DFT results

crystal & space group & case & method & remark & result \\
\hline
gallium arsenide & #216 & in tension along [110], other stresses relaxed & r2SCAN & - & volumetric strain at a tensile strain of 15% 7.2 %; volumetric strain at a tensile strain of 17.5% 8.0 %; volumetric strain at a tensile strain of 20% 8.8 %; volumetric strain at a tensile strain of 22.5% 9.4 %; volumetric strain at a tensile strain of 25% 9.2 %; volumetric strain at a tensile strain of 27.5% 8.6 % \\
C5H5N adsorbed on clean Pt(111) & - & coverage 0.94 per nm², intact & vdW-DF2 & the same calculation in r2SCAN+rVV10 missed its lab check & electronic adsorption energy ΔE$_{ads}$, exothermic negative -1.04 eV \\
outward diffusion of N at the Si-terminated MnP-type RhSi(011) surface & - & axes b < a < c, 1.3 N atoms/nm², from its most stable site 2.15 to 4.3 Å deep to that up to 2.15 Å deep & BEEF-vdW + harmonic transition-state theory on rescaled rev-vdW-DF2 geometries and vibrations & not checked against measurements; a whole plane shifted sideways, so it may depend on the slab's size & log₁₀ k (T = 200 °C, k in s⁻¹) 2.5; log₁₀ k (T = 300 °C, k in s⁻¹) 4.4; log₁₀ k (T = 400 °C, k in s⁻¹) 5.7 \\
zirconium & #194 & $\mathrm{O_{i}}$ diffusion, in the fastest direction, nearly isotropic, under 1 bar each of H2O and H2, as if the solution stayed dilute and no compound formed & RPBE + harmonic transition-state theory on rescaled r2SCAN geometries and vibrations & the same calculation in r2SCAN missed its lab check on diffusivities; beyond the dilute limit, so only a formal value & log₁₀[Φ/(atoms m⁻¹ s⁻¹)] at 100 °C 36.0; log₁₀[Φ/(atoms m⁻¹ s⁻¹)] at 400 °C 29.1; log₁₀[Φ/(atoms m⁻¹ s⁻¹)] at 800 °C 26.1 \\
gas-phase reaction Al(NEtMe)3 + H2O → Al(NEtMe)2(OH) + HNEtMe & - & - & transition-state theory on r2SCAN-D4//PBE0-D3(BJ) & not checked against measurements; the saddle lies below the separated products; the reactants first form a complex; the barrier from the reactants' complex may be much higher & log10 of the rate per molecule in s⁻¹ at a co-reactant partial pressure of 100 Pa and 400 °C 6.3 \\
sinoite (disilicon dinitride oxide) & - & ($\mathrm{F_{O}}$ + $\mathrm{Vac_{N}}$) complex, charge -1, spin 1/2, about C1 symmetry, nucleus: Si with 1 O at 1.64 Å, 2 N at 1.74 to 1.76 Å and 1 Si at 2.52 Å, 3.6 Å from the atom with the most spin & PBEsol on HSE06 geometries & the isotropic part lacks core polarization & Si-29 contact hyperfine constant -257 MHz; ²⁹Si anisotropic hyperfine parameter b (with A∥ = a + 2b) -10.2 MHz \\
Al$_2$O$_3$ film on a cation-terminated (001) In$_{0.5}$Ga$_{0.5}$As substrate & - & In atom (bonded to 3 As at 2.57 to 2.61 Å; 2.9 Å from the defect's centre; 3.5 Å into the In0.5Ga0.5As from the interface) at an As vacancy (charge +3; 1.9 Å into the In0.5Ga0.5As from the interface) in a stack & HSE06 & one small model of the interface; the alloy is an ordered stand-in; includes a wider rearrangement of the stack; a bond of the stack has broken & ground-state IAO charge of In 0.38 e \\
ordered Hf$_{0.5}$Zr$_{0.5}$O$_2$ & #7 & $\mathrm{Cu_{Hf}}$, net spin 4 μB at charge +1 and 3 μB at charge 0 & DD-r2SCAN & one charge is never the lowest (negative U); the same atoms are lower as another defect; the spin is unsure; such values missed their lab check & emission FWHM at 0 K for electron capture in charge state +1 0.47 eV \\